DFT results

ScTi2VO6 (space group R3), neutral Ti vacancy (site 2 of 2), 40-atom cell; HSE06; DOS near E_F (about ±0.4 eV): 0.044 states/eV per atom; DOS spin polarization near E_F: 67.03 %; net spin magnetic moment per cell: 12 μ_B; maximum local spin moment: 2.129 μ_B
monoclinic Ag2Ga2Se3Te (space group C2, No. 5), substitutional Sb impurity at the Se site (site 1 of 2), 1 of 12 replaced; r2SCAN (remark: doubtful); net spin magnetic moment per cell: 0.215 μ_B; maximum local spin moment: 0.050 μ_B
Ti4Al5 (space group I4/mmm); PBEsol; V/N: 15.8 Å3/atom
NdRuAsO (space group P4/nmm); mBEEF; V/N: 17.4 Å3/atom
orthorhombic Sr2TeSe5 (space group Cmm2, No. 35); r2SCAN+rVV10; V/N: 26.6 Å3/atom
tetragonal La2Rh3NiAs4 (space group P-4m2, No. 115), substitutional Ge impurity at the As site (site 3 of 3), dopant: Ge, 6.25%; r2SCAN; DOS near E_F (about ±0.4 eV): 0.607 states/eV per atom
tetragonal Hf2TiSiO8 (space group I-4m2, No. 119), substitutional Sc impurity at the Ti site, 1 of 4 replaced; PET-OMat-S (machine-learned potential); substitutional energy: 1.31 eV
monoclinic PtTa2S6 (space group C2/m, No. 12); HSE06+D3(BJ) (remark: doubtful: it includes the strain energy of another functional's geometry); formation energy from the elements: -1.08 eV/atom